DFT results

At the HSE06 ΔSCF on r2SCAN+rVV10 geometries level, an O atom (bonded to 2 H, and to Ga of the surface; donating an H bond to O) of intact adsorbed H2O on non-crystalline InGaZnO4 carrying 6.9 OH per nm² of surface (θ = 0.86 nm⁻²) (remark: not checked against measurements; one small patch, and a learned potential made the glass; the surface is metastable, as it has a lower form) shows a core-level O 1s binding-energy shift (relative to O bonded to 2 H in gaseous H2O) of -2.14 eV.
At the r2SCAN ΔSCF on r2SCAN+rVV10 geometries level, an O atom (in a molecule with no bond to the surface; bonded to C; accepting 2 H bonds from O) of intact adsorbed MeCHO on (101) surface of α-cristobalite SiO2 with a single-silanol density of 4.9 nm⁻² (θ = 0.61 nm⁻²) (remark: not checked against measurements; at best metastable, as a reacted form is lower; less sure, as electrons probably drifted into a level that the hole pulls down) shows a core-level O 1s binding-energy shift (relative to O bonded to C in gaseous MeCHO) of 0.45 eV and a final-state (screening) part of the O 1s shift (relative to O bonded to C in gaseous MeCHO) of -1.05 eV.